First-principles data

Formula	Symmetry	Theory	Plasma frequency [eV]	Root mean square (RMS) electron velocity on the Fermi surface [×10⁵ m/s]	Interconnect figure of merit ρλ [×10⁻¹⁶ Ω m²]	Minimum plasma frequency [eV]	Maximum plasma frequency [eV]	ρ × λ (best axis) [×10⁻¹⁶ Ω m²]
CaLa2Ag3	P4/mmm	r²SCAN	4.37	5.05	13.7	3.71	4.66	12.2
Y₄S₃	C2/m	r²SCAN	2.92	4.08	24.8	2.49	3.31	20.7
ZnCu₃Pt₂	P2₁/m	r²SCAN	5.82	7.38	11.6	5.51	6.26	10.8
Nb3P2	Pnma	r²SCAN	3.02	3.27	19.2	2.98	3.10	18.1
BiCuBa	P6₃/mmc	r2SCAN+rVV10	0.49	2.89	712	0.28	0.57	572
PdSe₂	Cmce	r2SCAN+rVV10	2.73	4.46	31.1	2.06	3.15	24.0
HfSb	Cmcm	r²SCAN	2.30	2.85	28.0	2.19	2.37	26.4
Ni₉Mn₂V	P4/mmm	r²SCAN	2.54	2.25	19.9	0.93	3.04	13.7